Simulation summary

Compound & Space group & System & Theory & Remark & Principal ¹³C hyperfine coupling constant of smallest magnitude [MHz] & A(¹³C) principal value (second largest in magnitude) [MHz] & ¹³C hyperfine principal value A$_{zz}$ (largest in magnitude) [MHz] & Core contribution to A$_{iso}$(¹³C) [MHz] \\
\hline
4H-SiC & P63mc & Al on Si's site next to a vacancy of C, 4H polytype, charge -2, spin 1/2, on the hexagonal site of Si and the quasi-cubic site of C, about Cs symmetry, nucleus: C with 4 Si at 1.85 to 1.90 Å, 1.9 Å from the atom with the most spin, mean of 2 alike & DFT-HSE06 & - & 3.90 & 4.28 & 9.04 & -1.08 \\
Si2N2O & Cmc21 & C on N's site next to a vacancy of O, charge +2, spin 1/2, about C1 symmetry, nucleus: C with 3 Si at 1.80 to 1.81 Å, part of the defect and with the most spin & DFT-HSE06 & - & -6.70 & -6.83 & 194 & -75.7 \\
diamond (carbon) & - & lattice vacancy paired with a H interstitial, charge 0, spin 3/2, about C3v symmetry, nucleus: C with 4 C at 1.49 to 1.55 Å, 1.49 Å from the atom with the most spin, mean of 3 alike & DFT-HSE06 & a state with opposed spins is lower; not HSE06's ground state & -5.40 & -8.12 & -8.67 & 0.40 \\
monoclinic HfO2 & P21/c & C on O's site next to a vacancy of O, charge -1, spin 1/2, on the O site with 4 Hf at a mean 2.20 Å and the O site with 3 Hf at a mean 2.08 Å, about C1 symmetry, nucleus: C with 4 Hf at 2.09 to 2.17 Å, part of the defect, 4.36 Å from the atom with the most spin & DFT-HSE06 & - & 2.49 & 3.47 & 16.0 & -3.52 \\
diamond cubic silicon & Fd$\bar{3}$m, cubic & C at a substitutional site paired with a F interstitial, charge 0, spin 1/2, about Cs symmetry, nucleus: C with 4 Si at 1.95 to 2.01 Å, part of the defect, 1.95 Å from the atom with the most spin & DFT-HSE06 & this charge is never the stable one; probably depends on the cell's size & 85.7 & 86.4 & 88.0 & 1.69 \\